DFT results

Calculations on Ga3AlAs3Sb (#38) with r2SCAN meta-GGA (remark: without LO-TO splitting) yield a highest optical phonon frequency at Γ of 339 cm^-1.